Simulation summary

When the reaction AlCpI2* → AlCpI* + I* on Al-terminated Al3Ti(110) is calculated with harmonic transition-state theory on RPBE//rev-vdW-DF2 (remark: no saddle was found on the path), the log10 of the forward rate constant in s⁻¹ at 200 °C is 13.0, the log10 of the forward rate constant in s⁻¹ at 300 °C is 13.1, the log10 of the forward rate constant in s⁻¹ at 400 °C is 13.1, the lg(k_rev/s⁻¹) at 300 °C, site-normalised, unit coverages is 11.8 and the log₁₀ of the surface reaction probability per collision from the gas phase at 300 °C is 0.0. We ran harmonic transition-state theory on rev-vdW-DF2 on the dissociation of adsorbed CH₃CCCCH₂ into adsorbed CH₃CCCCH and H on Mo(110) (remark: this method missed its lab check on barriers) and found that its log10 of the forward rate constant in s⁻¹ at 200 °C is 9.9, its log10 of the forward rate constant in s⁻¹ at 300 °C is 10.4, its log10 of the forward rate constant in s⁻¹ at 400 °C is 10.7 and its lg(k_rev/s⁻¹) at 300 °C, site-normalised, unit coverages is 3.4.